P42/mbc PdSe(100) on P63mc BeO(10-10) by r2SCAN+rVV10 → work of separation W_sep 0.525 J/m², shortest nearest-neighbour distance across the interface 2.23 Å, interface dipole Δ 0.638 eV
film of Cu₂HgSiSe₄(010) (Pmn2₁) on Ba₂NF(0001) (R3̄m) by r2SCAN+rVV10 → work of separation W_sep 0.633 J/m², shortest nearest-neighbour distance across the interface 2.12 Å, interface dipole Δ 1.55 eV